Calculated properties

* tetragonal CaO₂ (I4/mmm, #139), hole carriers: r²SCAN with spin–orbit coupling maximum power factor per unit relaxation time (PF/τ) at 300 K 28 ×10¹⁰ W/(m K² s), maximum power factor per unit relaxation time (PF/τ) at 600 K 57 ×10¹⁰ W/(m K² s), maximum power factor per unit relaxation time (PF/τ) at 900 K 78 ×10¹⁰ W/(m K² s)
* monoclinic AgCuGa₂Se₂Te₂ (C2, #5), conduction-band electrons: r²SCAN with spin–orbit coupling (remark: The undoped crystal's own electrons and holes change the coefficient by 10 μV/K or more up to 10¹⁸ per cm³ at 900 K, and the second set's often at heavier doping and lower temperature too. Those values hang on the gap, and on giving electrons and holes the same relaxation time. r2SCAN usually makes a gap too narrow. HSE06 gives these bands a gap of 1.07 eV) maximum power factor per unit relaxation time (PF/τ) at 300 K 1.8 ×10¹⁰ W/(m K² s), maximum power factor per unit relaxation time (PF/τ) at 600 K 6.7 ×10¹⁰ W/(m K² s), maximum power factor per unit relaxation time (PF/τ) at 900 K 15 ×10¹⁰ W/(m K² s)
* orthorhombic ordered Ga₀.₂Al₀.₈P (Imm2, #44), conduction-band electrons: HSE06 with spin–orbit coupling maximum power factor per unit relaxation time (PF/τ) at 300 K 8.4 ×10¹⁰ W/(m K² s), maximum power factor per unit relaxation time (PF/τ) at 600 K 23 ×10¹⁰ W/(m K² s), maximum power factor per unit relaxation time (PF/τ) at 900 K 45 ×10¹⁰ W/(m K² s)
* monoclinic Cu₂HgIn₂S₅ (Cm, #8), hole carriers: r²SCAN with spin–orbit coupling (remark: The undoped crystal's own electrons and holes change the coefficient by 10 μV/K or more up to 10¹⁹ per cm³ at 300 K, up to 10²⁰ at 600 K and up to 10²⁰ at 900 K, and the second set's often at heavier doping and lower temperature too. Those values, of which some even have their sign reversed, hang on the gap, and on giving electrons and holes the same relaxation time. r2SCAN usually makes a gap too narrow. HSE06 gives these bands a gap of 0.75 eV) maximum power factor per unit relaxation time (PF/τ) at 300 K 5.6 ×10¹⁰ W/(m K² s), maximum power factor per unit relaxation time (PF/τ) at 600 K 13 ×10¹⁰ W/(m K² s), maximum power factor per unit relaxation time (PF/τ) at 900 K 25 ×10¹⁰ W/(m K² s)